First-principles data

formula & symmetry & method & DOS near E$_F$ (about ±0.2 eV) [states/eV per atom] & modulus of rigidity (Hill average) [GPa] & Young's modulus E in the Hill approximation [GPa] & C$_{11}$ [GPa] & C$_{12}$ [GPa] & C$_{13}$ [GPa] \\
\hline
Sr$_4$Cs & R$\bar{3}$m, no. 166 & rev-vdW-DF2 & 1.266 & 5.01 & 12.59 & 18.39 & 5.82 & 1.94 \\